DFT results

SrPd2Bi2(11-2) surface (P2_1/m) by r2SCAN → WF 3.86 eV
ThFe4B(10-11) surface (P6/mmm) by r2SCAN → WF 3.56 eV
Y3ZnIn2(111) surface (P4/mmm) by PBEsol → WF 3.47 eV
CaAu(101) surface (Cmcm) by r2SCAN → WF 2.98 eV